Computed values

formula, symmetry, system, theory, remark, highest zone-center phonon frequency [cm-1]
CSi9, No. 82, -, GFN1-xTB (tight binding), without LO-TO splitting, 522
Al3As2Sb, No. 119, +2.25% isotropic strain within the (110) plane, DFT-PBEsol, without LO-TO splitting, 360
Ga3AlPAs3, No. 156, -, SevenNet-l3i5 (machine-learned potential), without LO-TO splitting, 341
Mg2Cd3Se2Te3, No. 44, pressurized to 2 GPa, DFT-PBEsol, without LO-TO splitting, 301
Mg3Pt2Au, No. 123, "+1.5% biaxial strain parallel to (110), zero out-of-plane strain", DFT (r2SCAN), without LO-TO splitting, 302
SiSSe, No. 12, "-4.5% biaxial strain parallel to (001), zero out-of-plane strain", rVV10, without LO-TO splitting, 561
BaCd2PtSi, No. 107, -, hybrid DFT (HSE06), without LO-TO splitting, 320
La2PdCuGe2, No. 187, +2.4% axial strain along [1-100] at fixed cross-section, hybrid DFT (HSE06), without LO-TO splitting, 206
SnGe, No. 44, "+1.12% shear, axes [010] and [100]", GFN1-xTB (tight binding), without LO-TO splitting, 255
CaRu3SnGe, P-6m2, -, DFT (r2SCAN), doubtful; without LO-TO splitting, 272
Al4Nb7Mo, I4/mmm, -, DFT-PBEsol, without LO-TO splitting, 320
TiGe, No. 198, constrained to the CrGe lattice, DFT (r2SCAN), without LO-TO splitting, 382